At the harmonic transition-state theory on r2SCAN+rVV10//rev-vdW-DF2 level, the reaction Ru(Me-amd)2(CO)2* + O* → Ru(Me-amd)(CO)2* + CH3NC(CH3)(O)NCH3* on Ru(10-15) (Me-amd: N,N'-dimethylacetamidinate) (remark: the same calculation in rev-vdW-DF2 missed its lab check on barriers; a much lower path may exist; only an estimate, as no saddle converged; further bonds break past the saddle) shows a lg(k_f/s⁻¹) at 200 °C, site-normalised, unit coverages of -14.7, a lg(k_f/s⁻¹) at 300 °C, site-normalised, unit coverages of -9.6, a lg(k_f/s⁻¹) at 400 °C, site-normalised, unit coverages of -6.0 and a log₁₀(k_−1/s⁻¹), reverse step, per site with θ = 1 for each reacting adsorbate, T = 300 °C of -13.0.
According to harmonic transition-state theory on RPBE//rev-vdW-DF2, the reaction Mo(CO)(NO)* → Mo(CO)* + NO* on Mo(110) (remark: the saddle has no imaginary mode on a rigid slab; an earlier saddle may be higher) has a base-10 logarithm of the forward reaction rate constant in s⁻¹ at 200 °C of 5.2, a base-10 logarithm of the forward reaction rate constant in s⁻¹ at 300 °C of 6.5, a base-10 logarithm of the forward reaction rate constant in s⁻¹ at 400 °C of 7.4 and a log₁₀(k_−1/s⁻¹), reverse step, per site with θ = 1 for each reacting adsorbate, T = 300 °C of 10.0.